Computed values

1. ordered Zr$_{0.5}$Ti$_{0.5}$N [R$\bar{3}$m, #166]: GGA-PBEsol density of states within about 0.4 eV of the Fermi level 0.367 states/eV per atom
2. Hf$_3$C$_2$N [I4/mmm, #139], point defect W$_{Hf}$ (next to 2 C and 4 N), 1 in every 15 substituted: GGA-PBE density of states within about 0.4 eV of the Fermi level 0.196 states/eV per atom
3. ordered Sn$_{0.375}$Ge$_{0.625}$ [Amm2, #38], neutral point defect Cu$_{i}$, 32 atoms per supercell: GGA-PBE density of states within about 0.4 eV of the Fermi level 0.162 states/eV per atom
4. TaNb$_2$C$_3$ [Immm, #71], +2% biaxial strain in the (001) plane ({110} of the parent cubic lattice): GGA-PBE density of states within about 0.4 eV of the Fermi level 0.351 states/eV per atom
5. ZnSiSb2 [R3m], Sn substituting for Si, 1 in 13: GGA-PBEsol density of states within about 0.4 eV of the Fermi level 0.221 states/eV per atom
6. Zr$_8$C$_3$N$_5$ [Cm, #8], point defect B$_{C}$ (site 2 of 3), 1 in every 9 substituted: PW91 density of states within about 0.4 eV of the Fermi level 0.279 states/eV per atom
7. ordered Hf$_{0.5}$Zr$_{0.5}$ [P$\bar{6}$m2, #187], point defect Y$_{Zr}$, -3% (0001) epitaxial strain, dopant fraction 1/18: GGA-PBEsol density of states within about 0.4 eV of the Fermi level 1.100 states/eV per atom
8. full-Heusler Co$_2$FeSi, point defect Al$_{Si}$, 1 in every 8 substituted: GGA-PBE (remark: doubtful) density of states within about 0.4 eV of the Fermi level 0.660 states/eV per atom, spin polarisation near the Fermi level -40.42 %
9. MgHfB$_4$ [Pmmm, #47], neutral point defect Mg$_{Hf}$, 24 atoms per supercell: PW91 density of states within about 0.4 eV of the Fermi level 0.190 states/eV per atom
10. CoP3 [Im-3]: r²SCAN (remark: doubtful) density of states within about 0.4 eV of the Fermi level 0.036 states/eV per atom
11. W4GeSi7 [Amm2], As substituting for Si (site 3 of 5), 1 in 14: SCAN density of states within about 0.4 eV of the Fermi level 0.149 states/eV per atom
12. Ti$_2$IrPtSi$_4$ [Pm, #6], point defect Hf$_{Ti}$ (site 1 of 2), (100) biaxial strain ε$_∥$ = +1.5% (ordered-cell indexing), 25% Hf: PW91 density of states within about 0.4 eV of the Fermi level 0.441 states/eV per atom
13. NiIr2Si6 [Immm]: GGA-PBEsol density of states within about 0.4 eV of the Fermi level 0.250 states/eV per atom
14. Hf$_2$CSn MAX phase [P6$_3$/mmc, #194]: WC density of states within about 0.4 eV of the Fermi level 0.345 states/eV per atom
15. W$_3$VS$_8$ [P$\bar{6}$m2, #187], point defect Bi$_{W}$ (site 2 of 2), x_Bi = 16.7%: LDA density of states within about 0.4 eV of the Fermi level 0.299 states/eV per atom, net spin moment of the cell 0.002 μB, largest spin moment on one atom 0.012 μB
16. Fe2B [I4/mcm], neutral Fe-on-B antisite, 24-atom cell: GGA-PBEsol density of states within about 0.4 eV of the Fermi level 0.996 states/eV per atom, spin polarisation near the Fermi level 1.88 %, net spin moment of the cell 23.28 μB, largest spin moment on one atom 1.556 μB
17. WZrS$_3$Se [P3m1, #156]: PBE+D3(BJ) density of states within about 0.4 eV of the Fermi level 0.227 states/eV per atom
18. LaCuGa3 [I4mm], neutral Ga-on-Cu antisite, 25-atom cell: optB88-vdW density of states within about 0.4 eV of the Fermi level 0.308 states/eV per atom
19. ordered W$_{0.8}$Mo$_{0.2}$N [P$\bar{6}$m2, #187], neutral point defect V$_{N}$ (site 2 of 3), 40 atoms per supercell: AM05 density of states within about 0.4 eV of the Fermi level 0.441 states/eV per atom
20. ZrNbCN [R3m, #160]: GGA-PBE density of states within about 0.4 eV of the Fermi level 0.326 states/eV per atom
21. HfZrTiN$_3$ [P3m1, #156], point defect F$_{N}$ (next to 3 Hf and 3 Zr), 1 in every 12 substituted: GGA-PBEsol density of states within about 0.4 eV of the Fermi level 0.370 states/eV per atom
22. AlBP$_2$ [C2/m, #12]: PW91 density of states within about 0.4 eV of the Fermi level 0.083 states/eV per atom
23. CoNiSi$_4$ [P4/mmm, #123], neutral point defect Ni$_{Si}$, 24 atoms per supercell: RPBE density of states within about 0.4 eV of the Fermi level 0.362 states/eV per atom
24. Ge$_3$C [P3m1, #156], neutral point defect V$_{C}$ (site 1 of 2), 32 atoms per supercell: GGA-PBE density of states within about 0.4 eV of the Fermi level 0.194 states/eV per atom
25. ordered W$_{0.25}$Mo$_{0.75}$S$_2$ [Pm, #6]: PBE+D3(BJ) density of states within about 0.4 eV of the Fermi level 0.315 states/eV per atom
26. Co2Al3 [C2/m]: GGA-PBE density of states within about 0.4 eV of the Fermi level 0.537 states/eV per atom
27. ordered Ta$_{0.5}$Nb$_{0.5}$W [P2/m, #10], point defect Zr$_{Ta}$, x_Zr = 25%: AM05 density of states within about 0.4 eV of the Fermi level 0.766 states/eV per atom
28. NbMoS2Se2 [P-6m2], Cl substituting for S, 1 in 8: r²SCAN+D3(BJ) density of states within about 0.4 eV of the Fermi level 0.301 states/eV per atom
29. NbMoS$_4$ [P$\bar{6}$m2, #187], point defect As$_{S}$ (next to 3 Nb), 1 in every 16 substituted: GFN1-xTB (tight binding) density of states within about 0.4 eV of the Fermi level 0.615 states/eV per atom
30. PtPdZn2 [Pmmm]: LDA density of states within about 0.4 eV of the Fermi level 0.208 states/eV per atom
31. HfZr2N3 [P-3m1], O substituting for N (next to 6 Zr), 16.7% O: vdW-DF-cx density of states within about 0.4 eV of the Fermi level 0.338 states/eV per atom
32. GeSb2Te4 [R-3m], Sn substituting for Sb, 1 in 8: r²SCAN density of states within about 0.4 eV of the Fermi level 0.388 states/eV per atom